First-principles data

Calculations on the reaction Si-O + H2 → Si-H + H-O of one molecule with one Si-O bond in Si30C10O55H30 supercell representing OSG (SiCOH) with 1 terminal methyl per 3 Si (one typical bond, r = 1.61 Å, θ(Si–O–Si) = 142°, nearest neighbors of attacked Si: 4 O, of leaving O: 2 Si) with r2SCAN on r2SCAN+rVV10 geometries (remark: barely checked against measurements; the glass is a bond-switching model; probably about 0.2 eV too low, to judge by coupled cluster on molecules) yield an E(TS) − E(free molecule) − E(empty glass) of 2.69 eV and a barrier to reaction from the molecule's energetically most favourable state beside the bond of 2.72 eV. Calculations on the reaction Ru(tmm)(CO)3 → Ru(tmm)(CO)2* + CO* (Ru(tmm)(CO)3 = tricarbonyl(trimethylenemethane)ruthenium) at a full inhibitor layer of benzotriazole (bound by benzotriazole → C6H4N3* + ½ H2; 4.7 per nm²), less one molecule per cell, on bare Cu(111) (1.48 nm² cell) with rev-vdW-DF2//r2SCAN+rVV10 (remark: not checked against measurements; the inhibitors move aside, over an unknown barrier) yield an E_TS − E(separated reactants) of 1.95 eV, an E_a from the adsorbed state of 2.42 eV, an inhibitor-induced shift in transition-state energy (inhibited minus uninhibited surface, each at its best site) of 2.02 eV and a ΔE_rxn (separated reactants → adsorbed products) of 1.91 eV. Calculations on the reaction Ru(tmm)(CO)3 → Ru(tmm)(CO)2* + CO* (Ru(tmm)(CO)3 = tricarbonyl(trimethylenemethane)ruthenium) on clean Pt(111) (1.07 nm² periodic slab model) with optB88-vdW//r2SCAN+rVV10 (remark: r2SCAN+rVV10 missed its lab check on barriers; its electronic state is in doubt) yield an E_TS − E(separated reactants) of -3.03 eV. With HSE06-D3(BJ)//r2SCAN+rVV10, we obtain for the reaction N-H* + Ru(acac)3 → N-Ru(acac)2* + Hacac (Ru(acac)3 = tris(acetylacetonato)ruthenium) at a full inhibitor layer of acetic acid (bound by AcOH + NH2* → C2H3O2* + NH3; 4.3 per nm²), less one molecule per cell, on amorphous Si3N4, surface groups: 4.3 NH2/nm² + 4.3 NH/nm² (1.16 nm² periodic slab model) (remark: not checked against measurements; from a constrained structure, not a true saddle; its edge-sharing tetrahedra may be unusually reactive; one patch of a glass that a learned potential made; the slab has a lower form) an E_TS − E(separated reactants) of 1.63 eV, an E_a from the adsorbed state of 2.86 eV and an inhibitor-induced shift in transition-state energy (inhibited minus uninhibited surface, each at its best site) of 1.29 eV. Calculations on the reaction HfCp(NMe2)3 → Hf(C5H5)(NMe2)2* + NMe2* (HfCp(NMe2)3 = (cyclopentadienyl)tris(dimethylamido)hafnium) at a full inhibitor layer of butylamine (bound by BuNH2 → C4H10N* + ½ H2; 6.1 per nm²) on clean W(110) (1.48 nm² periodic slab model) with rev-vdW-DF2//r2SCAN+rVV10 (remark: not checked against measurements; a surface atom is drawn up, over an unknown barrier; from a constrained structure, not a true saddle) yield an E_TS − E(separated reactants) of 10.37 eV, an E_a from the adsorbed state of 10.90 eV and an inhibitor-induced shift in transition-state energy (inhibited minus uninhibited surface, each at its best site) of 12.75 eV. Calculations on the reaction HfI4 → HfI3* + I* at a full inhibitor layer of acetic acid (bound by AcOH → C2H3O2* + ½ H2; 7.6 per nm²), less one molecule per cell, on clean Ru(0001) (1.57 nm² periodic slab model) with optB88-vdW//r2SCAN+rVV10 (remark: not checked against measurements; from a constrained structure, not a true saddle; the top may be a constrained point on the way into the layer) yield an E_TS − E(separated reactants) of 0.15 eV and an inhibitor-induced shift in transition-state energy (inhibited minus uninhibited surface, each at its best site) of 4.78 eV. With r2SCAN+rVV10, we obtain for the reaction O-H* + MoOCl4 → O-MoOCl3* + HCl at a full inhibitor layer of ethanol (bound by EtOH + OH* → C2H5O* + H2O; 5.4 per nm²) on a-Al2O3 with an OH site density of 7.2 sites/nm² (1.11 nm² periodic slab model) (remark: not checked against measurements; an unconfirmed saddle; one patch of a glass that a learned potential made; the slab has a lower form) an E_TS − E(separated reactants) of -0.04 eV, an E_a from the adsorbed state of 0.48 eV and an inhibitor-induced shift in transition-state energy (inhibited minus uninhibited surface, each at its best site) of 1.23 eV. Calculations on the reaction Ru(EtCp)2 → C14H17Ru* + H* (by C-H scission; Ru(EtCp)2 = bis(ethylcyclopentadienyl)ruthenium) at a full inhibitor layer of butanal (bound by butanal → C4H7O* + ½ H2; 5.9 per nm²) on clean Mo(110) (1.54 nm² periodic slab model) with rev-vdW-DF2//r2SCAN+rVV10 (remark: not checked against measurements; a higher saddle may lie on the way; the inhibitors move aside, over an unknown barrier) yield an E_TS − E(separated reactants) of 2.67 eV, an E_a from the adsorbed state of 3.20 eV and an inhibitor-induced shift in transition-state energy (inhibited minus uninhibited surface, each at its best site) of 5.36 eV.